Relaxed structures from a DFT study of C on As's site at the As core of the 90° Shockley partial in AlAs (F-43m)

They can include metastable forms and reference structures, such as a clean host or a free molecule. Learned potentials proposed many of the starting structures, and made any amorphous part.

The defect in the dipole's cell (Al288As287C, charge -1), relaxed in r2SCAN:
576
Lattice="19.6482 -19.728 0.0167 22.0094 19.728 -0.0284 0 0 16.0645" pbc="T T T"
As 20.43 -16.855 0.013
Al 22.731 -16.024 0.014
As 15.674 -13.569 0.015
As 22.633 -13.561 0.009
Al 18.002 -12.739 0.013
As 10.991 -10.266 0.024
As 17.978 -10.273 0.009
Al 20.303 -9.45 0.006
As 20.345 -6.986 0.005
As 27.237 -7.003 0.003
Al 22.667 -6.16 0.001
Al 29.548 -6.213 0.046
Al 8.61 -6.123 0.019
As 8.516 -3.666 0.019
As 22.807 -3.696 -0.004
Al 3.802 -2.863 0.012
Al 18.222 -2.865 -0.001
Al 1.089 0.414 0.017
Al 7.929 0.406 0.04
As 35.465 2.796 0.028
As 21.201 2.877 -0.006
Al 23.53 3.713 -0.007
Al 37.785 3.691 -0.005
Al 16.688 3.767 -0.002
As 30.653 6.116 0.037
As 16.751 6.21 0.007
As 23.637 6.173 -0.001
Al 19.049 7.008 0.001
Al 25.968 6.988 0.005
Al 32.99 6.97 0.007
As 12.157 9.435 -0.009
As 19.062 9.458 0.008
As 26 9.452 0.001
Al 21.362 10.285 -0.003
Al 28.327 10.28 0.012
As 21.315 12.743 -0.005
As 28.298 12.746 -0.004
Al 16.685 13.501 0
Al 23.621 13.567 -0.009
As 23.498 16.026 -0.02
Al 18.804 16.814 0.015
As 29.693 -3.757 0.056
As 36.184 -3.788 0.086
As 3.429 -0.415 0.074
Al 30.639 3.631 0.097
Al 14.439 10.285 0.054
As 14.386 12.734 0.141
Al 13.981 0.619 0.25
Al 32.063 -3.193 0.549
As 32.46 -0.688 0.775
Al 11.653 0.609 1.36
As 34.74 -0.713 1.785
As 12.262 -3.573 1.86
As 28.861 -0.486 1.933
Al 24.392 0.425 1.936
As 10.971 2.936 1.92
As 16.974 -16.849 2.019
Al 19.286 -16.018 2.021
As 19.172 -13.559 2.018
As 26.078 -13.512 1.991
Al 14.477 -12.763 2.023
Al 21.485 -12.737 2.015
As 14.477 -10.278 2.016
As 21.453 -10.277 2.011
As 28.37 -10.245 1.996
Al 30.689 -9.457 2.008
Al 9.83 -9.398 2.036
Al 16.815 -9.447 2.018
Al 23.762 -9.449 2.01
As 16.861 -6.976 2.021
As 23.793 -6.992 2.007
As 30.727 -7.019 2.015
As 9.843 -6.904 2.025
Al 19.201 -6.157 2.014
Al 26.105 -6.187 2.004
Al 12.195 -6.058 1.954
As 5.023 -3.669 2.028
As 19.344 -3.693 2.018
As 26.208 -3.725 1.999
Al 28.524 -2.958 2.011
Al 21.688 -2.859 2.003
Al 14.709 -2.812 1.986
As 22.037 -0.409 1.987
Al 17.552 0.415 2.032
Al 39.305 0.422 1.975
As 4.231 2.875 2.001
As 17.769 2.877 2.006
As 24.7 2.877 1.991
Al 34.19 3.58 2.025
Al 20.073 3.708 2.007
Al 27.067 3.678 2.003
Al 6.495 3.765 1.964
Al 13.236 3.802 1.97
As 27.144 6.149 2.009
As 34.149 6.081 2.006
As 13.296 6.237 2.004
As 20.179 6.167 2.009
Al 8.728 7.037 1.956
Al 15.6 7.006 2.014
Al 22.488 7.001 2.008
As 15.605 9.449 2.031
As 29.516 9.449 2.022
As 22.52 9.463 2.008
Al 17.9 10.266 2.016
Al 24.837 10.29 2.008
As 17.849 12.713 2.018
As 24.806 12.755 2.002
Al 20.137 13.543 2.004
Al 27.127 13.595 2.006
As 20.019 16.001 1.99
Al 22.304 16.847 1.986
As 21.977 19.302 1.988
Al 32.926 -5.881 2.13
Al 34.77 -3.215 2.075
Al 7.352 -2.79 2.061
As 15.277 -0.417 2.064
Al 4.639 0.426 2.056
As 31.766 2.78 2.144
Al 29.489 6.961 2.05
C 32.908 -3.882 2.2
As 7.019 -0.341 2.18
Al 31.098 0.4 2.479
As 11.797 -0.385 3.677
Al 31.938 -3.269 3.849
Al 11.204 -2.756 3.93
As 38.098 -0.427 3.922
Al 27.739 0.398 3.897
Al 35.712 0.39 3.875
Al 9.867 3.791 3.949
As 20.441 -16.852 4.027
Al 22.743 -16.024 4.029
As 15.675 -13.571 4.025
As 22.632 -13.566 4.022
Al 18.002 -12.742 4.024
Al 24.932 -12.74 4.013
As 10.993 -10.275 4.037
As 17.981 -10.278 4.022
As 24.893 -10.288 4.013
Al 20.305 -9.454 4.019
Al 27.199 -9.49 4.003
Al 13.318 -9.4 4.016
As 27.196 -7.053 4.009
As 20.349 -6.992 4.017
As 13.341 -6.909 3.995
Al 29.512 -6.331 3.994
Al 22.668 -6.161 4.014
Al 15.702 -6.12 4.027
Al 8.684 -6.005 4.036
As 29.601 -3.918 3.961
As 36.206 -3.778 4.004
As 15.81 -3.652 4.036
As 22.805 -3.702 4.011
As 8.712 -3.488 4.04
Al 3.781 -2.873 4.027
Al 25.129 -2.882 4.006
Al 18.197 -2.848 4.023
As 3.436 -0.42 4.018
As 25.426 -0.425 3.978
Al 1.114 0.419 4
Al 14.095 0.396 4.038
Al 20.931 0.423 4.026
As 28.219 2.833 4.03
As 35.445 2.843 4.009
As 14.325 2.869 3.964
As 21.214 2.877 4.011
As 7.566 3.017 3.998
Al 16.622 3.697 4.006
Al 23.544 3.71 4.004
Al 37.784 3.691 3.989
As 9.861 6.237 3.958
As 16.718 6.158 4.018
As 23.651 6.175 4.011
Al 12.157 7.031 4.004
Al 19.023 6.978 4.015
Al 25.981 7.001 4.015
Al 32.991 6.959 4.021
As 19.049 9.433 4.018
As 12.149 9.466 4.014
As 26.023 9.474 4.013
Al 14.442 10.281 4.016
Al 21.349 10.27 4.016
Al 28.354 10.321 4.023
As 14.399 12.724 4.021
As 21.307 12.729 4.01
As 28.359 12.809 4.009
Al 16.692 13.505 4.039
Al 23.611 13.558 4.006
As 23.484 16.016 3.995
Al 18.809 16.841 3.957
As 18.587 -0.405 4.079
Al 30.627 3.618 4.144
As 30.65 6.106 4.081
Al 8.043 0.616 4.272
As 31.28 -0.747 4.709
Al 10.367 0.607 5.383
As 28.967 -0.638 5.744
As 34.829 -0.498 5.939
Al 39.286 0.414 5.936
As 10.98 2.941 5.935
As 16.952 -16.855 6.028
Al 19.273 -16.027 6.032
As 19.165 -13.566 6.034
As 26.064 -13.523 6.037
Al 14.51 -12.727 6.033
Al 21.481 -12.744 6.031
As 14.492 -10.254 6.021
As 21.449 -10.283 6.029
As 28.342 -10.274 6.016
Al 23.759 -9.456 6.019
Al 30.65 -9.489 6.04
Al 9.831 -9.402 6.044
Al 16.828 -9.439 6.028
As 30.649 -7.056 6.039
As 16.873 -6.976 6.022
As 23.788 -7.001 6.022
As 9.842 -6.908 6.041
Al 19.21 -6.157 6.024
Al 26.103 -6.211 6.018
Al 12.191 -6.058 6.024
As 26.226 -3.761 6
As 5 -3.7 6.026
As 19.352 -3.698 6.02
As 12.252 -3.57 6.025
Al 28.557 -3.051 5.96
Al 35.116 -2.977 6.031
Al 21.695 -2.865 6.02
Al 7.315 -2.807 6.032
As 22.052 -0.417 6.026
Al 24.374 0.435 6.001
As 4.216 2.875 6.027
As 17.745 2.873 6.019
As 24.686 2.887 6.019
Al 13.267 3.735 5.979
Al 20.063 3.697 6.015
Al 27.042 3.699 6.016
Al 34.267 3.679 6.05
Al 6.489 3.756 6.031
As 13.289 6.188 5.998
As 20.171 6.159 6.022
As 27.136 6.165 6.029
As 34.194 6.15 6.028
Al 8.718 7.01 5.979
Al 15.584 7.003 6.018
Al 22.484 6.99 6.019
As 15.588 9.456 6.026
As 22.516 9.452 6.022
As 29.512 9.463 6.037
Al 17.897 10.244 6.025
Al 24.833 10.277 6.021
As 17.864 12.69 6.027
As 24.795 12.74 6.013
Al 20.141 13.556 6.012
Al 27.115 13.572 6.012
As 19.995 16.018 5.977
Al 22.292 16.852 5.992
As 21.992 19.314 5.976
Al 32.957 -6.278 6.09
As 32.883 -3.844 6.073
Al 14.67 -2.79 6.064
As 6.745 -0.408 6.104
Al 4.47 0.413 6.065
Al 17.384 0.424 6.072
Al 29.479 6.981 6.065
As 14.998 -0.344 6.185
As 31.939 2.803 6.16
Al 32.59 0.407 6.422
As 10.219 -0.403 7.683
Al 10.835 -2.782 7.938
As 25.59 -0.422 7.942
Al 27.987 0.395 7.881
Al 35.959 0.394 7.896
As 20.428 -16.855 8.044
Al 22.729 -16.025 8.046
As 15.68 -13.557 8.045
As 22.631 -13.562 8.04
Al 18.007 -12.733 8.044
Al 24.922 -12.701 8.031
As 17.982 -10.268 8.04
As 24.899 -10.252 8.031
Al 27.212 -9.458 8.023
Al 13.327 -9.426 8.034
Al 20.307 -9.448 8.037
As 13.37 -6.952 8.01
As 20.351 -6.984 8.036
As 27.236 -7.005 8.031
Al 22.674 -6.159 8.031
Al 29.551 -6.227 8.045
Al 15.723 -6.144 8.033
As 29.619 -3.761 8.043
As 36.262 -3.802 8.034
As 15.861 -3.687 8.029
As 22.827 -3.695 8.023
Al 3.796 -2.865 8.042
Al 18.224 -2.864 8.034
Al 25.163 -2.872 8.003
As 18.59 -0.42 8.026
As 38.262 -0.437 7.982
Al 1.089 0.414 8.048
Al 20.912 0.425 8.012
As 28.254 2.845 7.998
As 35.472 2.83 8.046
As 7.627 2.879 8.012
As 21.2 2.878 8.027
As 14.403 3.02 8.014
Al 23.531 3.713 8.025
Al 37.795 3.706 8.022
Al 9.883 3.768 7.951
Al 16.685 3.773 8.026
As 9.853 6.211 7.982
As 16.746 6.217 8.029
As 23.637 6.173 8.032
Al 12.159 6.988 8.009
Al 19.046 7.007 8.031
Al 25.968 6.987 8.038
Al 32.991 6.968 8.038
As 12.152 9.425 8.019
As 19.059 9.457 8.037
As 25.999 9.452 8.035
Al 21.359 10.287 8.028
Al 28.327 10.278 8.046
As 21.313 12.746 8.023
As 28.297 12.745 8.029
Al 16.712 13.48 8.033
Al 23.62 13.569 8.021
As 23.49 16.028 8.005
Al 18.865 16.824 8.01
As 10.991 -10.268 8.057
Al 8.609 -6.123 8.052
As 8.514 -3.667 8.053
As 3.428 -0.417 8.105
Al 7.926 0.403 8.072
Al 30.645 3.618 8.122
As 30.656 6.106 8.069
Al 14.451 10.23 8.055
As 14.419 12.673 8.102
Al 31.935 -3.032 8.195
Al 13.979 0.62 8.282
As 32.475 -0.622 8.739
Al 11.652 0.608 9.392
As 34.766 -0.622 9.784
As 12.261 -3.574 9.892
As 26.064 -13.526 10.023
Al 21.485 -12.737 10.048
As 14.479 -10.278 10.049
As 21.454 -10.276 10.044
As 28.338 -10.278 10.029
Al 30.654 -9.524 10.042
Al 23.762 -9.448 10.043
As 30.643 -7.092 10.048
As 23.798 -6.991 10.039
Al 19.204 -6.156 10.046
Al 26.111 -6.188 10.037
Al 12.194 -6.058 9.987
As 19.354 -3.693 10.048
As 26.218 -3.725 10.03
Al 21.703 -2.861 10.031
Al 28.529 -2.943 10.048
Al 14.708 -2.812 10.018
As 28.861 -0.481 9.967
As 22.041 -0.409 10.014
Al 24.397 0.421 9.958
Al 39.311 0.428 10.009
As 4.223 2.869 10.034
As 10.969 2.934 9.953
As 17.765 2.883 10.037
As 24.703 2.873 10.021
Al 20.071 3.709 10.039
Al 27.072 3.67 10.03
Al 6.487 3.754 9.996
Al 13.235 3.8 10.002
As 27.146 6.143 10.04
As 34.151 6.08 10.039
As 13.294 6.234 10.036
As 20.175 6.168 10.041
Al 8.714 7.011 9.989
Al 15.6 6.998 10.045
Al 22.485 7.002 10.04
As 22.516 9.465 10.04
Al 17.901 10.254 10.049
Al 24.834 10.291 10.04
As 24.802 12.757 10.034
Al 20.147 13.547 10.037
Al 27.125 13.595 10.038
As 20.021 16.006 10.025
Al 22.308 16.846 10.02
As 21.981 19.302 10.022
As 16.972 -16.845 10.051
Al 19.286 -16.017 10.054
As 19.172 -13.558 10.05
Al 14.479 -12.762 10.056
Al 9.83 -9.401 10.07
Al 16.817 -9.446 10.05
As 16.864 -6.975 10.053
As 9.842 -6.907 10.057
As 5.016 -3.669 10.061
Al 35.136 -3.055 10.061
Al 7.347 -2.791 10.094
As 15.276 -0.416 10.095
Al 4.635 0.422 10.089
Al 17.55 0.419 10.063
Al 34.197 3.579 10.058
Al 29.493 6.953 10.083
As 15.604 9.44 10.063
As 29.517 9.443 10.055
As 17.86 12.706 10.052
Al 32.932 -6.302 10.157
As 7.017 -0.342 10.213
As 31.77 2.769 10.184
As 32.874 -3.866 10.282
Al 31.097 0.388 10.496
As 11.797 -0.385 11.709
Al 27.718 0.403 11.928
Al 35.719 0.403 11.934
Al 24.928 -12.743 12.048
As 24.886 -10.291 12.048
Al 27.191 -9.496 12.042
Al 13.318 -9.402 12.049
As 27.192 -7.057 12.048
As 20.352 -6.992 12.049
As 13.341 -6.91 12.027
Al 22.671 -6.162 12.047
As 29.505 -3.927 12.048
As 22.814 -3.702 12.044
Al 25.141 -2.885 12.045
Al 11.203 -2.756 11.961
As 25.415 -0.426 12.006
As 38.101 -0.429 11.955
Al 1.112 0.419 12.038
As 14.325 2.87 11.997
As 21.214 2.877 12.041
As 7.563 3.013 12.03
Al 16.621 3.7 12.041
Al 23.544 3.709 12.032
Al 37.788 3.694 12.026
Al 9.865 3.785 11.982
As 9.857 6.23 11.992
As 23.65 6.175 12.041
Al 12.155 7.02 12.041
Al 19.021 6.977 12.049
Al 25.981 6.999 12.044
As 26.022 9.473 12.043
Al 21.347 10.272 12.05
As 21.305 12.732 12.047
As 28.358 12.808 12.04
Al 23.61 13.559 12.041
As 23.475 16.017 12.037
Al 18.857 16.842 12.029
As 20.438 -16.853 12.061
Al 22.74 -16.025 12.062
As 15.676 -13.57 12.059
As 22.628 -13.568 12.056
Al 18.004 -12.741 12.057
As 10.994 -10.279 12.071
As 17.982 -10.277 12.054
Al 20.306 -9.454 12.052
Al 29.511 -6.347 12.065
Al 15.703 -6.12 12.059
Al 8.683 -6.006 12.068
As 36.261 -3.776 12.098
As 15.812 -3.652 12.067
As 8.71 -3.489 12.072
Al 3.775 -2.874 12.063
Al 18.2 -2.848 12.05
As 3.434 -0.421 12.053
As 18.588 -0.404 12.108
Al 14.095 0.397 12.071
Al 20.932 0.422 12.054
As 28.22 2.831 12.064
As 35.446 2.85 12.05
As 30.652 6.096 12.116
As 16.715 6.162 12.058
Al 32.993 6.953 12.057
As 19.046 9.433 12.055
As 12.148 9.454 12.051
Al 14.46 10.219 12.083
Al 28.353 10.32 12.053
As 14.437 12.651 12.129
Al 16.712 13.496 12.07
Al 30.632 3.607 12.188
Al 31.718 -3.067 12.343
Al 8.043 0.613 12.305
As 31.201 -0.638 12.826
Al 10.367 0.606 13.415
As 28.892 -0.628 13.81
As 19.351 -3.699 14.05
Al 21.693 -2.865 14.05
As 34.8 -0.51 13.972
Al 24.367 0.437 14.034
Al 39.278 0.411 13.979
As 10.98 2.94 13.97
As 24.684 2.887 14.049
Al 13.267 3.734 14.014
Al 20.063 3.696 14.047
Al 27.038 3.701 14.049
As 13.29 6.186 14.036
Al 8.718 7.009 14.013
Al 22.484 6.989 14.049
As 24.796 12.739 14.046
Al 27.115 13.572 14.044
Al 22.29 16.852 14.045
As 21.986 19.314 14.011
As 16.951 -16.858 14.065
Al 19.272 -16.029 14.068
As 19.164 -13.567 14.068
As 26.064 -13.524 14.07
Al 14.509 -12.73 14.068
Al 21.479 -12.745 14.066
As 14.492 -10.256 14.054
As 21.447 -10.284 14.063
As 28.341 -10.275 14.051
Al 23.757 -9.457 14.056
Al 30.65 -9.492 14.078
Al 9.831 -9.402 14.076
Al 16.827 -9.441 14.061
As 30.647 -7.06 14.096
As 16.873 -6.977 14.054
As 23.785 -7.002 14.057
As 9.842 -6.908 14.072
Al 19.209 -6.158 14.055
Al 26.099 -6.213 14.06
Al 12.192 -6.058 14.055
As 26.206 -3.76 14.066
As 5 -3.7 14.059
As 12.253 -3.57 14.056
Al 28.534 -3.054 14.077
Al 35.099 -2.987 14.11
Al 7.316 -2.807 14.064
Al 14.671 -2.79 14.094
As 6.745 -0.408 14.138
As 22.048 -0.417 14.056
Al 4.47 0.413 14.098
Al 17.386 0.424 14.103
As 4.216 2.875 14.06
As 17.746 2.872 14.051
Al 34.269 3.671 14.1
Al 6.489 3.755 14.064
As 34.195 6.144 14.065
As 20.172 6.158 14.054
As 27.135 6.167 14.059
Al 15.586 6.998 14.07
Al 29.478 6.982 14.096
As 15.591 9.45 14.106
As 22.516 9.452 14.053
As 29.511 9.463 14.067
Al 17.896 10.247 14.065
Al 24.833 10.277 14.051
As 17.862 12.694 14.071
Al 20.14 13.556 14.054
As 19.992 16.018 14.059
Al 32.954 -6.282 14.165
As 14.999 -0.344 14.217
As 31.942 2.797 14.217
As 32.873 -3.853 14.325
Al 32.585 0.397 14.553
As 10.221 -0.402 15.715
Al 27.958 0.415 15.946
As 13.37 -6.952 16.042
Al 10.837 -2.782 15.97
As 25.571 -0.418 15.982
As 38.242 -0.444 16.018
Al 35.924 0.341 15.963
Al 20.912 0.424 16.046
As 7.63 2.882 16.045
As 28.247 2.859 16.036
As 14.405 3.018 16.047
Al 9.885 3.774 15.985
As 9.858 6.218 16.016
Al 12.163 6.998 16.045
Al 24.924 -12.699 16.065
As 24.903 -10.25 16.066
Al 27.216 -9.453 16.06
Al 13.326 -9.426 16.066
Al 15.722 -6.145 16.065
As 15.859 -3.688 16.06
Al 25.135 -2.867 16.054
As 18.591 -0.422 16.058
